[hybrid DFT (HSE06)] monoclinic Hg2Cd2S3Se (space group Pm), -2.25% biaxial strain in the (010) plane: calculated band gap = 1.02 eV
[HSE06@PBE] InGa2TeSe2, sheet, +2% uniaxial strain in its plane, at right angles to a shortest lattice vector: calculated band gap = 1.76 eV
[hybrid DFT (HSE06)] tetragonal W2Ni2Si3Ge (space group P4mm), +1.5% shear strain between [100] and [001]: calculated band gap = 0.00 eV
[DFT (r2SCAN)] tetragonal ScSb2 (space group P4/nmm): calculated band gap = 0.00 eV